Simulation summary

first transition state in the aqueous cleavage of the Si-O bond of SiF3-OSiH3 (a cluster model of SiO2) by acid hydrolysis with H3O⁺, 3 further explicit waters, etchant at 1 mol/L, associative path; at this point: Si-O forms and H transfer / B3LYP-D4/C-PCM / silicon–oxygen separation along the bond to the leaving group: 1.599 Å / magnitude of the imaginary wavenumber: 145 1/cm / Si···O distance for the bond being formed: 2.172 Å / attack angle relative to the bond to the leaving group: 82 deg
gas-phase reaction Si(OCH3)3(CH2CH2CH3) + Si(OH)(OSiH3)3 → Si(OCH3)2(CH2CH2CH3)(OSi(OSiH3)3) + CH3OH, second reactant: a molecular model of a lone silanol; surface modeled: silica / ωB97X-D3(BJ) / new Si–O bond length in the first product: 1.64 Å / Mayer bond order of the new Si-O bond in the first product: 1.12 / partial charge on the reaction-site silicon of the first product (Hirshfeld): 0.53 e / r_H–O (new bond in product 2): 0.96 Å / Mayer bond order of the second product's new hydrogen–oxygen bond: 0.98
SiO$_{2}$ model cluster Si(OSiH$_{3}$)F$_{2}$-OSiH$_{3}$ at the second transition state of its silicon–oxygen bond scission by H$_{2}$SO$_{4}$ in aqueous medium, 3 further explicit waters, etchant at 1 mol/L, its parts already together, associative path; at this point: H transfer / B3LYP-D4/C-PCM / silicon–oxygen separation along the bond to the leaving group: 1.789 Å / magnitude of the imaginary wavenumber: 461 1/cm
the second transition state in the aqueous cleavage of the Si-O bond of Si(OSi(OH)3)2(OH)-OSi(OH)3 (a cluster model of SiO2) by HF2⁻, 3 further explicit waters, etchant at 1 mol/L, associative path; at this point: Si-O breaks and H transfer / B3LYP-D4/C-PCM / silicon–oxygen separation along the bond to the leaving group: 1.915 Å / magnitude of the imaginary wavenumber: 628 1/cm
the first transition state in the aqueous cleavage of the Si-O bond of SiF2-O in the ring SiF2O(SiH2O)2 (a cluster model of strained SiO2) by HF with H3O⁺, 3 further explicit waters, etchant at 1 mol/L, its parts already together, associative path; at this point: Si-F forms and H transfer / B3LYP-D4/C-PCM / silicon–oxygen separation along the bond to the leaving group: 1.643 Å / magnitude of the imaginary wavenumber: 212 1/cm / Si···F distance for the bond being formed: 2.243 Å / attack angle relative to the bond to the leaving group: 80 deg
first transition state in the aqueous cleavage of the Si-O bond of SiF3-OH by H3PO4, 3 further explicit waters, etchant at 1 mol/L, associative path; at this point: Si-O forms / B3LYP-D4/C-PCM (remark: the vibrations don't confirm a saddle) / silicon–oxygen separation along the bond to the leaving group: 1.597 Å / Si···O distance for the bond being formed: 2.361 Å / attack angle relative to the bond to the leaving group: 86 deg
intermediate in the aqueous cleavage of the Si-O bond of Si(C3H7)(OH)2-OSiH3 (a cluster model of a low-k film or a silane's monolayer) by OH⁻, 3 further explicit waters, etchant at 1 mol/L, associative path; at this point: adduct / B3LYP-D4/C-PCM / silicon–oxygen separation along the bond to the leaving group: 1.785 Å
intermediate of the gas-phase reaction Al(CH3CH(CH3)O)(CH3)2 + Si(OCH3)(OSiH3)3 → Al(CH3O)(CH3)2 + Si(OSiH3)3(OCH(CH3)2), singlet, with both the old and the new bonds; second reactant: a molecular model of a methoxy group; surface modeled: silica / ωB97X-D3(BJ) / separation of the silicon and oxygen atoms between which the reaction forms a bond: 1.74 Å / Si-O MBO (bond formed on reaction): 0.80
second intermediate in the aqueous cleavage of the Si-O bond of Si(OH)3-OTi(OH)3 (a cluster model of a silicate of Ti) by acid hydrolysis with H3O⁺, 3 further explicit waters, etchant at 1 mol/L, associative path; at this point: adduct / B3LYP-D4/C-PCM / silicon–oxygen separation along the bond to the leaving group: 1.872 Å
the third intermediate in the aqueous cleavage of the Si-O bond of SiF3-OSi(OH)3 (a cluster model of SiO2) by HF with acetic acid, 3 further explicit waters, etchant at 1 mol/L, its parts already together, associative path; at this point: adduct / B3LYP-D4/C-PCM / silicon–oxygen separation along the bond to the leaving group: 1.958 Å
second transition state in the aqueous cleavage of the Si-O bond of Si(OH)2F-OSiH3 (a cluster model of SiO2) by water (helped by acetic acid), 3 further explicit waters, etchant at 1 mol/L, associative path; at this point: 2 H transfers / B3LYP-D4/C-PCM / silicon–oxygen separation along the bond to the leaving group: 1.658 Å / magnitude of the imaginary wavenumber: 688 1/cm
intermediate of the gas-phase reaction Hf(CH3O)3Cp + cyclo[OSiH2OSiH2] → Hf(OSiH2OSiH2OCH3)(CH3O)2Cp, singlet, with both the old and the new bonds; second reactant: a molecular model of a siloxane ring of two Si; surface modeled: silica / ωB97X-D3(BJ) / separation of the silicon and oxygen atoms between which the reaction forms a bond: 1.84 Å / Si-O MBO (bond formed on reaction): 0.63